DFT results

the β-(AlxGa1−x)2O3 (x = 0.625)/β-Al0.25In0.25Ga1.5O3 heterojunction on a (010) β-Ga2O3 substrate was studied in a dielectric-dependent hybrid + spin-orbit coupling (remark: this method failed a lab check: barrier for holes), where its hole barrier from the first layer into the second equals -0.054 eV. Within r²SCAN+rVV10 with HSE06 band edges, a P-4m2 HgCdTe2(100) [zincblende (110)]/Pnma CaZrO3(001) junction is found to have a valence offset (film less substrate) of 2.69 eV and a conduction offset (film less substrate) of -2.51 eV.